First-principles data

CoFePr2Si6 (space group Amm2, no. 38); r2SCAN; E_form -0.5 eV per atom
Pt2Er3 (space group R-3, no. 148); r2SCAN; E_form -1.2 eV per atom
InLuO3 (space group R-3, no. 148); r2SCAN; E_form -2.8 eV per atom
AgNdBaS3 (space group Cmcm, no. 63); r2SCAN+rVV10; E_form -1.9 eV per atom
MgSnI4 (space group C2/m); r2SCAN+rVV10; E_form -0.9 eV per atom
Pd6Si2P (space group P-6); BEEF-vdW; E_form -0.6 eV per atom
Sc4O4SeS (space group P-6m2, no. 187); r2SCAN+rVV10; E_form -3.3 eV per atom
AgSrAs (space group P6_3/mmc, no. 194); r2SCAN+rVV10; E_form -0.9 eV per atom
Al6Th2Tb (space group P6/mmm, no. 191); r2SCAN; E_form -0.5 eV per atom
wurtzite GeSi (space group P6_3mc, no. 186); r2SCAN; E_form 0.0 eV per atom
Hf5Sn2N4 (space group P-3m1); r2SCAN; E_form -1.4 eV per atom
NiNb4P (space group P4/mcc, no. 124); r2SCAN; E_form -0.5 eV per atom
Sr2SiSe4 (space group P21); r2SCAN+rVV10; E_form -1.6 eV per atom
Al2Ni3Sr5O14 (space group C2, no. 5); r2SCAN; E_form -2.4 eV per atom
VO5P (space group P4/nmm, no. 129); r2SCAN; E_form -2.4 eV per atom; vs experimental value: VO5P (phase not stated): formation enthalpy = -1658.5 kJ/mol (298 K)
Rb2Pd2Pt (space group R-3m); r2SCAN; E_form -0.1 eV per atom